Simulation summary

r²SCAN predicts that the (0001) surface of C40 NbSi2 (P6222) (10.9 Å film) has a work function of 4.06 eV. In experiments on NbSi2 (P6222), the work function is 4.2 eV.
HSE06@PBE gives the (100) surface of CsSrBr3 (Pnma) (8.4 Å film) a computed band gap E_g of 5.36 eV.
LDA gives the (11-20) face of Mo3Ru3Co (R3m, No. 160) (6.7 Å thick film) a magnetization M of 0.10 μ_B/atom.
PBE+D3(BJ) predicts that a sheet of LiBiCl2Br2 (Cmmm) (2 layers) has an electron affinity of 3.97 eV.
MACE-MPA-0 (machine-learned potential) gives a neutral La vacancy defect in lanthanum aluminate (Imma, No. 74) (supercell size: 40 atoms, reference: pure elements) an energy of formation of 11.42 eV.
GGA-PBE gives NiIr3Ge2Si2 (Fmm2, No. 42) a density of 12.32 g/cc, a mean nearest-neighbor separation of 2.492 Å, a lattice parameter a of 5.928 Å, a unit-cell edge length b of 7.377 Å, a c of 10.31 Å and a mean Ni–neighbor distance (10 nearest neighbors) of 2.701 Å.
LDA predicts that neutral H at an interstitial site in GeSi7 (R3m, No. 160) (calculated in a cell of 32 atoms) (remark: doubtful) has a net spin magnetisation per cell of 0.183 Bohr magnetons and a largest atomic spin magnetic moment of 0.017 Bohr magnetons.
r²SCAN+D3(BJ) predicts that a sheet of monoclinic indium monoselenide (C2/m, No. 12) (layer count 1) has an energy of cleavage of 0.37 J m⁻².